Calculated properties

crystal; symmetry; system; functional; defect formation enthalpy ΔH_f [eV]
AgCd2AlS4; Pmn21; neutral Ag vacancy, Ag-rich; r²SCAN+rVV10; 1.48
Ba2HfTaO6; P4/mmm; neutral point defect V_O, O-rich; r2SCAN meta-GGA; 6.89
Bi2Te3; Fddd; neutral point defect V_Bi, Bi-rich; r²SCAN+rVV10; 1.92
ZnAl4As4Se; R3m; neutral point defect V_Al, Al-rich; r2SCAN meta-GGA; 4.49